First-principles data

At the r2SCAN+rVV10 level, Ca2(O2)F2 in #194 shows an average volume per atom of 13.5 A^3/atom.